First-principles data

Q: What does RPBE//rev-vdW-DF2 give for the surface reaction N$_2$H$_4$(ads) → 2 NH$_2$(ads) on Ru(10-15) with 1.8 EtCp per nm² coadsorbed (1.69 nm² cell) (remark: the clean surface's cell may differ in width)?
A: The energy of the transition state less that on the clean surface, both relative to the gas is 0.56 eV.